Calculated properties

Compound & Space group & Functional & Work function Φ [eV] \\
\hline
(1 0 2) V$_3$AlH surface & No. 136 & r2SCAN & 3.93 \\